First-principles data

With ωB97M-V//PBE0-D3(BJ), we obtain for the gas-phase reaction GeMe3(OiPr) → GeHMe3 + Me2CO (remark: not checked against measurements) a ΔH(298 K) of reaction of 89.9 kJ/mol, a reaction Gibbs energy, ΔrG, at T = 298 K and p = 1 bar of 39 kJ/mol, a reaction Gibbs energy, ΔrG, at T = 500 K and p = 1 bar of 4 kJ/mol and a reaction Gibbs energy, ΔrG, at T = 700 K and p = 1 bar of -31 kJ/mol. Calculations on the gas-phase formation of InCl2I and AlClI2 from InCl3 and AlI3 via ligand exchange with PBE0-D3(BJ)//ωB97X-D3(BJ) (remark: not checked against measurements) yield a molar reaction enthalpy ΔrH at T = 298 K of -39.0 kJ/mol. Calculations on the gas-phase formation of Ir(CH3)Cl2 and Al(CH3)2Cl from IrCl3 and Al(CH3)3 via ligand exchange with CCSD(T)//ωB97X-D3(BJ) (remark: not checked against measurements; a large T1 diagnostic; strong spin-orbit coupling is left out) yield a molar reaction enthalpy ΔrH at T = 298 K of -169.8 kJ/mol. Calculations on the gas-phase oxidative addition Rh(EtCp) + Si2H6 → Rh(EtCp)(SiH3)2 with PW6B95-D3(BJ)//ωB97X-D3(BJ) (remark: the same calculation in ωB97M-V missed its lab check on transition metals' reaction enthalpies; a species has a lower, rearranged form) yield a molar reaction enthalpy ΔrH at T = 298 K of -221.1 kJ/mol. Calculations on the gas-phase proton-transfer reaction SiCl4 + N2H4 → SiCl3NHNH2 + HCl with CCSD(T)//ωB97X-D3(BJ) yield a molar reaction enthalpy ΔrH at T = 298 K of 9.9 kJ/mol. With PBE0-D3(BJ), we obtain for the gas-phase reaction La(iBu)3 → LaH(iBu)2 + Me2C=CH2 (remark: not checked against measurements) a ΔH(298 K) of reaction of 115.9 kJ/mol and an entropy of reaction at 298 K and 1 bar of 190 J/(mol K). Calculations on the gas-phase reaction Si(OCH3)3(CH2CH2CH3) + Si(NH2)4 → Si(NH2)3(NHSi(OCH3)2(CH2CH2CH3)) + CH3OH (second reactant: a molecular model of an amino group; surface modeled: silicon nitride) with ωB97M-V//ωB97X-D3(BJ) (remark: not checked against measurements) yield a molar reaction enthalpy ΔrH at T = 298 K of 30.1 kJ/mol, a ΔG of reaction at 100 °C and 1 bar of 34.6 kJ/mol, a ΔG of reaction at 200 °C and 1 bar of 36.0 kJ/mol, a ΔG of reaction at 300 °C and 1 bar of 37.5 kJ/mol and a ΔG of reaction at 400 °C and 1 bar of 39.1 kJ/mol. With optB88-vdW//PBE0-D3(BJ), we obtain for the gas-phase reaction SiCl3N(C(CH3)(NCH(CH3)2))(CH(CH3)2) → SiCl3N(C(CH3)(NCHCH3))(CH(CH3)2) + CH3 (remark: not checked against measurements) an enthalpy change for the reaction at 298 K of 292.0 kJ/mol. With CCSD(T)//PBE0-D3(BJ), we obtain for the gas-phase reaction MoI4 + NH3 → MoI3(NH2) + HI (remark: not checked against measurements) a ΔH(298 K) of reaction of 61.5 kJ/mol. Calculations on the gas-phase reaction B(OiPr)3 + H2O → B(OH)(OiPr)2 + iPrOH with PBE0-D3(BJ) (remark: not checked against measurements) yield a ΔH(298 K) of reaction of 5.7 kJ/mol and an entropy of reaction at 298 K and 1 bar of 44 J/(mol K). With PBE0-D3(BJ)//ωB97X-D3(BJ), we obtain for the gas-phase reaction Si(CH3)3(N(CH3)2) + SiH(OSiH3)3 → Si(CH3)3(Si(OSiH3)3) + HN(CH3)2 (second reactant: a molecular model of a hydride; surface modeled: silica) (remark: not checked against measurements) a molar reaction enthalpy ΔrH at T = 298 K of 54.4 kJ/mol. Calculations on the gas-phase reaction Cu(hfac)2 + H2O → Cu(OH)(hfac) + Hhfac (hfac: hexafluoroacetylacetonato) with ωB97M(2)//PBE0-D3(BJ) (remark: not checked against measurements) yield a ΔH(298 K) of reaction of 122.1 kJ/mol.